Within r2SCAN+rVV10 + harmonic transition-state theory on rescaled rev-vdW-DF2 geometries and vibrations, outward diffusion of O at the Al/Ir-terminated IrAl(110) surface (the most weakly bound atom of an adsorbed layer of 5.9 O atoms/nm² (3 per cell), with the others left on the surface, from its most stable site 2.15 to 4.3 Å deep to that up to 2.15 Å deep) (remark: not checked against measurements; a whole plane shifted sideways, so it may depend on the slab's size; the saddle leads to a state with another adatom moved) is found to have a common logarithm of the first-order rate constant (s⁻¹) at 200 °C of 6.1, a common logarithm of the first-order rate constant (s⁻¹) at 300 °C of 7.3 and a common logarithm of the first-order rate constant (s⁻¹) at 400 °C of 8.1.
Within HSE06 at r2SCAN's lattice, the N_O–Y_Zr complex in monoclinic zirconia (P21/c) (charge +4, at a 3-fold site of O, C1 symmetry, local vibrational mode: the 2nd highest of 3, mainly a stretch of O-N) (remark: its lab check passed, but had no case like this; the structure may be metastable in r2SCAN) is found to have a harmonic vibrational wavenumber of 1348 cm-1.
Within transition-state theory with Eckart tunneling on ωB97M-V//ωB97X-D3(BJ), OsO4 + GeH4 → OsO2(GeH3O)(OH) (addition, gas phase) (remark: not checked against measurements; may be far slower at low pressure) is found to have a log10 of the per-collision reaction probability at 100 °C in the high-pressure limit of -12.6, a log10 of the per-collision reaction probability at 200 °C in the high-pressure limit of -10.6, a log10 of the per-collision reaction probability at 300 °C in the high-pressure limit of -9.3 and a log10 of the per-collision reaction probability at 400 °C in the high-pressure limit of -8.3.
an O vacancy in amorphous In-Ti oxide (In:Ti = 5:1) was studied in HSE (remark: a learned potential made the glass; not checked against measurements; the RPA puts such levels lower in energy; single trapped electrons weren't searched, and may be lower in hybrids; leaves out sites that trap nothing; some of its traps are shallow in r2SCAN, and may ionise in a larger cell), where its standard deviation among sites of the thermodynamic charge transition level (+2/0) equals 0.35 eV, its spread (1σ) of the +2/0 defect transition level over sites, once any downhill hop has occurred in each charge state equals 0.32 eV and its inter-site standard deviation of the ε(+2/0) transition level, same-site charge states equals 0.41 eV.
Within PBE0-D3(BJ)//ωB97X-D3(BJ), the gas-phase addition Ta((CH3)3CN)(N(CH3)2)3 + BCl3 → Ta(BCl2NC(CH3)3)(N(CH3)2)3Cl (remark: not checked against measurements; a lower saddle may exist) is found to have a H(TS) − ΣH(isolated starting reactants) at 298 K for step 1 of 2 on the singlet path of -7.1 kJ mol⁻¹.
Within ωB97M-V//ωB97X-D3(BJ), the gas-phase dissociative ionization e⁻ + GeCl3(SMe) → GeCl3 + SMe⁺ (rearranged) + 2 e⁻ (remark: not checked against measurements) is found to have a reaction threshold energy from thermochemistry at 0 K of 10.88 eV.
The band of the antisymmetric N-H stretch of weakly hydrogen-bonded NH2 bonded to Si (2 modes per cell) at the reacting site after the step N-H* + Mo(NtBu)2(NMe2)2 → N-Mo(NtBu)2(NMe2)* + HNMe2 on β-Si3N4(0001) with 6.0 NH2 and 6.0 NH per nm² (1.5 nm² cell) was studied in rev-vdW-DF2 (remark: such values missed their lab check in r2SCAN+rVV10; the product may have lower forms), where its intensity-weighted average harmonic wavenumber equals 3492 cm-1.
Within rev-vdW-DF2//r2SCAN+rVV10, the reaction GeH3SiH3(g) → GeH3* + SiH3* (dissociative adsorption) at the two atoms of one dimer (bare Si and bare Si) on 2×1-reconstructed Si(001) with all other surface sites terminated by H (2.36 nm² cell) (remark: not checked against measurements) is found to have an adsorption energy E_ads of the reactant (negative = exothermic) of -0.56 eV and a final-state energy referenced to the separated reactants of -2.53 eV.
Within ωB97M-V/SMD//B3LYP-D4, the second transition state in the aqueous cleavage of the Si-N bond of Si(NH2)2(OH)-NH2 (a cluster model of silicon nitride) by F⁻ with NH4⁺ (3 further explicit waters, etchant at 1 mol/L, its parts already together, associative path; at this point: Si-N breaks) is found to have a Wiberg bond index of the Si–N bond to the leaving group of 0.07, a charge of the central Si in Knizia's intrinsic atomic orbital scheme of 1.89 e and an IAO atomic charge on the departing N atom of -0.85 e.
Within r2SCAN molecular dynamics, the recoil ejection of Br from the surface of hydroxylated α-Al2O3(0001), with 15.3 bridging OH per nm², then modified (OH replaced by Br: 0.7 per nm²) (kick along the outward normal to the Br atom, which has 1 Br-Al bond to the surface and is outermost, 1.37 nm² cell at 0 K, one trajectory after a recoil of 5.596 eV) is found to have a local magnetic moment in the atomic spheres of the Br at 14.8 fs of 0.00 μ_B, a local magnetic moment in the atomic spheres of the Br at 28.3 fs of 0.00 μ_B, a local magnetic moment in the atomic spheres of the Br at 43.3 fs of 0.00 μ_B, a local magnetic moment in the atomic spheres of the Br at 58.3 fs of 0.00 μ_B and a local magnetic moment in the atomic spheres of the Br at 74.8 fs of 0.00 μ_B.
Within ωB97M-V/SMD//B3LYP-D4 with no outer waters, the aqueous conversion of [Ru(NO3)2(H2O)4] (octahedral, singlet, ligand bound by 2 O) to [Ru(NO3)2(H2O)3] (octahedral, singlet, ligand bound by 3 O) (balanced by liquid water; ligand, in any protonation state: nitrate) (remark: not checked against measurements) is found to have a standard Gibbs energy change at 25 °C of 16.0 kJ mol⁻¹.
The reaction Zr-O + NH3 → Zr-NH2 + H-O of one molecule with one Zr-O bond in vitreous Zr2Al2O7 (at the bond with the lowest transition state found) was studied in rev-vdW-DF2 on r2SCAN+rVV10 geometries (remark: barely checked against measurements; a learned potential made the glass; probably about 0.2 eV too low, to judge by coupled cluster on molecules; the search is unsure in glasses with a metal; the attacked bond doesn't fully break), where its reaction barrier measured from the molecule's most stable state beside the bond equals 1.27 eV.
Within rev-vdW-DF2, the band of the symmetric N-C stretch of CH3 bonded to N (the lower in wavenumber of 2 such; one mode per cell) at the reacting site after the step Hf(NMe2)4 → Hf(NMe2)3* + NMe2* on pristine AlN(10-10) (0.9 nm² cell) (remark: the product may have lower forms) is found to have an ω_harm of 878 cm-1.
Within PBEsol ΔSCF on r2SCAN geometries, the O_P–O_P complex in zinc-blende gallium phosphide (charge -2, atom: O with 3 Ga at 1.88 to 2.01 Å, part of the defect) (remark: such values missed their lab check; one k-point can split like atoms by about 0.3 eV) is found to have an O 1s core-level shift with respect to O_P in the +1 charge state of -1.90 eV.
Within HISS, a regular O atom near the interface of Al2O3 on cation-terminated In0.5Ga0.5As(001) (0.5 Å into the amorphous Al2O3 from interface 1, the upper cation-terminated (001) face of In0.5Ga0.5As against Al2O3, total charge +1, reaction: H in a bond of the channel → H on the interface's O) (remark: one path at one site in one model; the bonds that change differ from those named; not checked against measurements) is found to have a ΔE‡ (forward) of 1.01 eV.
Within binary-encounter-Bethe (BEB) theory on Hartree-Fock orbitals with an ωB97M-V threshold, gaseous MnCp(CO)2(N2) (name: dicarbonyl(cyclopentadienyl)(dinitrogen)manganese) (remark: not checked against measurements) is found to have a total electron ionization cross section at 8 eV of 0.0717 Å², a total electron ionization cross section at 10 eV of 0.526 Å², a total electron ionization cross section at 12 eV of 1.34 Å², a total electron ionization cross section at 15 eV of 2.60 Å², a total electron ionization cross section at 20 eV of 5.90 Å² and a total electron ionization cross section at 30 eV of 12.4 Å².
Within r²SCAN, the La_Zr–Ta_Hf complex in HfZrO4 (HZO) (Pc) (polar orthorhombic phase, Hf and Zr in alternate (001) planes, charge 0) is found to have an O Bader charge (one atom, 3.1 Å from the defect center) of -1.32 e, an O Bader charge (one atom, 3.2 Å from the defect center) of -1.34 e, an O Bader charge (one atom, 3.4 Å from the defect center) of -1.34 e, an O Bader charge (one atom, 3.5 Å from the defect center) of -1.30 e, an O Bader charge (one atom, 3.7 Å from the defect center) of -1.33 e and an O Bader charge (one atom, 3.8 Å from the defect center) of -1.30 e.
Ge at the Mo/TiN coincidence phase boundary, (110) plane of Mo against the N-terminated (111) plane of TiN (one solute atom per 0.98 nm², matched at 14:13 surface cells, rotated by 0.8°, TiN strained by 0.2% and -2.7%) was studied in GGA-PBEsol (remark: the same calculation in r2SCAN missed its lab check; an idealized interface, with no sites tried inside the TiN; the fracture surfaces are metastable), where its change in ideal work of separation per segregant atom, Rice-Wang thermodynamic model, segregant on the Mo fracture surface (negative if embrittling) equals -1.68 eV.
Within LAK on r2SCAN geometries, an O atom (bonded to 3 In and 1 Ga at 1.93 to 2.30 Å) in amorphous In-Ga-Zn oxide (In:Ga:Zn = 3:1:1) (defect-free, quenched sample 5) (remark: such values missed their lab check; a learned potential made the glass) is found to have a ¹⁷O quadrupolar coupling constant C_Q of 1.65 MHz.
The recoil ejection of HfF from the surface of initially bare amorphous HfO2, with O replaced by 2 F at 0.8 per nm² (kick along the outward normal to the group HfF as a whole with ligands that it shared with its neighbours, which has 5 Hf-O and 1 F-Hf bonds to the surface and whose Hf lies 1.08 Å below the highest atom, 1.19 nm² cell at 0 K, one trajectory after a recoil of 20.49 eV, the departing fragment being the kicked atoms with any ligands that hung on them, less any that have broken away) was studied in r2SCAN molecular dynamics (remark: a learned potential made the glass), where its kinetic energy associated with the fragment's normal velocity at 108.02 fs equals 3.75 eV, its kinetic energy associated with the fragment's normal velocity at 136.25 fs equals 3.31 eV, its kinetic energy associated with the fragment's normal velocity at 163.72 fs equals 3.25 eV, its kinetic energy associated with the fragment's normal velocity at 194.13 fs equals 2.32 eV and its kinetic energy associated with the fragment's normal velocity at 233.54 fs equals 1.23 eV.
Within optB88-vdW//rev-vdW-DF2, the reaction Rh(Me-amd)(CO)* → Rh(Me-amd)* + CO* on Si-terminated MnP-type RhSi(011) (axes b < a < c) precovered with 15.2 Si per nm² (1.58 nm² cell, Me-amd: N,N'-dimethylacetamidinate) (remark: the same calculation in rev-vdW-DF2 missed its lab check on clean surfaces' barriers; the barrier may be far too high, as the path may not begin at the reactant's lowest pose; the surface itself rearranges) is found to have a ΔEa,app (covered − clean), with gas-phase reference states of -1.02 eV.
Li_Ga in cubic AlGa3P4 (P-43m) (an ordered alloy) was studied in r²SCAN (remark: this charge state isn't settled), where its dNN(Li–Ga) at q = +4 equals 2.46 Å and its lithium displacement from the lattice site in the +4 charge state equals 2.39 Å.
a free-standing (-111) slab of monoclinic (P21/c) HfO2 with 6 cation layers (with 2 H2O taken up on each face, doped with 1 Al for Hf and 1 interstitial H per 44 Å² cell, dopants in the middle layers) was studied in one-shot HSE06 on r2SCAN+rVV10 orbitals and geometries (remark: not checked against measurements), where its ΔE_sol(Al) (corundum + H2O in, monoclinic HfO2 out) equals 1.207 eV per Al.
Within LAK on r2SCAN geometries, In-doped wurtzite CdS (P6₃mc) with 6.25% of the Cd sites replaced by In (1.2×10²¹ cm⁻³) (periodic array of neutral dopants, at the undoped r2SCAN+rVV10 lattice, no spin-orbit coupling) (remark: not checked against measurements) is found to have a change in VBM energy due to doping, with the host atom cores as reference of -0.047 eV, a retained spectral weight at the valence band maximum (VBM) of 91 %, an In character of the VBM of 0.2 %, an energy shift of the bottom of the conduction band on doping, with the cores of the host atoms lined up of -0.213 eV, a spectral weight retained by the conduction band edge of 91 % and an indium character of the conduction band edge of 14 %.
Within rev-vdW-DF2, BHCl(a) → BCl(a) + H(a) on the Rh(100) facet (remark: not checked against measurements) is found to have a reaction energy for separately adsorbed reactants and products of -0.92 eV.
the Sb_3 cluster supported on bare rutile TiO2(110) (lowest form found, unreacted with the surface) was studied in r2SCAN+rVV10 (remark: this method missed its lab check; depends on the slab's thickness), where its Eb = [n E_adatom/slab − E_cluster/slab − (n − 1) E_slab]/n equals 1.09 eV, its energy to remove one atom from the cluster as an isolated adatom equals 1.93 eV and its per-atom atomisation energy of the adsorbed cluster into gas-phase atoms, leaving the clean slab equals 2.39 eV.
An O atom (of a hydroxyl; neighbours Zn at 1.99 Å (which has 4 O), Zn at 2.07 Å (4 O), In at 2.17 Å (5 O); H at 1.022 Å; 1.02 Å from the defect) at interstitial H (charge +1; as a hydroxyl; nearest metals Zn at 2.4 Å, Zn at 2.5 Å, Zn at 2.5 Å, Zn at 2.6 Å and In at 2.7 Å) in a-In-Zn-O (cation ratio In:Zn = 1:5) (1 eV broadening, energy scale calibrated to ZnO's measured peak) was studied in r2SCAN with half a core hole (remark: not checked against measurements; a learned potential made the glass), where its O K-edge absorption cross section at the 1st of 3 peaks equals 0.82 Mb, its oxygen K-edge photoabsorption cross section at peak 2 of 3 equals 1.30 Mb and its O K-edge XAS peak height (absolute cross section, 3rd of 3 peaks) equals 0.68 Mb.
the cleavage of the In–As bond by HF in water for the In(OH)2(H2O)-AsH2 cluster model of InAs (3 further explicit waters, etchant at 1 mol/L, a path on which the metal first binds the new group) was studied in ωB97M-V/SMD//B3LYP-D4 (remark: this method missed its lab check; in ωB97M-V/SMD it lies below a neighboring minimum, so is no barrier from that side; includes the metal's uptake of water; the metal may hold too few waters), where its Gibbs free energy of TS3 (In-As bond cleavage) relative to the separated reactants at 25 °C equals 13.6 kJ mol⁻¹.
A Zn atom (bonded to 4 O; 2.93 Å from the defect) at an O vacancy holding one H (charge +1; as H on metal; the missing O was bonded to 4 In; nearest metals In at 2.1 Å, In at 2.2 Å, In at 2.4 Å, In at 2.7 Å and Zn at 3.0 Å) in a-In–Ga–Zn–O with cation ratio In:Ga:Zn = 2:1:3 was studied in LAK on r2SCAN geometries (remark: such values missed their lab check; a learned potential made the glass), where its ⁶⁷Zn quadrupolar coupling constant C_Q equals 22.4 MHz.
An O atom (bonded to 2 Ga and 1 Zn; 3.51 Å from the defect) at interstitial H (charge -1; as a hydroxyl; nearest metals Ga at 2.3 Å, Ga at 2.6 Å, Ga at 2.7 Å, Zn at 3.0 Å and Ga at 3.2 Å) in amorphous Ga-Zn oxide (Ga:Zn = 5:1) was studied in LAK on r2SCAN geometries (remark: such values missed their lab check; a learned potential made the glass; metals trap two of the electrons; includes a lasting rearrangement of the glass), where its ¹⁷O quadrupolar coupling constant C_Q equals 3.98 MHz.
Within HSE06 on r2SCAN geometries, V_Ga at the Sb core of the 90° Shockley partial dislocation in cubic GaSb (gallium antimonide) (F-43m) (Burgers vector 1/6⟨112⟩, line along ⟨110⟩, glide plane (111), core structure: glide set, with the double-period reconstruction, one defect per 17.3 Å of line) (remark: the same calculation in r2SCAN missed its lab check in Si; includes the potential of a charged line, which depends on the cell; an electronic state is unsure) is found to have an Eb to the dislocation (q = -3, Eb > 0 attractive) of 1.62 eV.
An O atom (neighbours Ga at 1.90 Å (which has 3 O), In at 2.10 Å (6 O), In at 2.17 Å (6 O); 2.13 Å from the defect) at an O vacancy (charge 0; the missing O was bonded to 1 In and 2 Ga; nearest metals Ga at 1.5 Å, Ga at 1.7 Å, In at 2.3 Å, In at 3.5 Å and In at 3.6 Å) in a-In-Ga-O (cation ratio In:Ga = 1:1) (1 eV broadening, energy scale calibrated to ZnO's measured peak) was studied in LAK with a full core hole on r2SCAN geometries (remark: not checked against measurements; a learned potential made the glass), where its O K-edge absorption cross section at the 1st of 4 peaks equals 0.74 Mb, its oxygen K-edge photoabsorption cross section at peak 2 of 4 equals 0.71 Mb, its O K-edge XAS peak height (absolute cross section, 3rd of 4 peaks) equals 0.77 Mb and its absolute height of the 4th of 4 oxygen K-edge XAS peaks equals 0.33 Mb.